{"formula": "Ge2N2O", "sg": "No. 44", "case": "-3% uniaxial strain along [010]", "xc": "DFT (PBE)", "remark": "doubtful", "hole mass (harmonic mean over directions) [m_e]": 1.375}
{"formula": "antifluorite potassium hexachloroplatinate", "sg": "No. 225", "xc": "TPSS", "hole mass (harmonic mean over directions) [m_e]": 2.820}